Computed values

| Crystal | Space group | Method | Absorption coefficient at 1310 nm [per μm] |
|---|---|---|---|
| orthorhombic As₂HgSr₂ | Cmc2₁, #36 | r²SCAN+rVV10 with independent particles and HSE06's gap | 1.47 |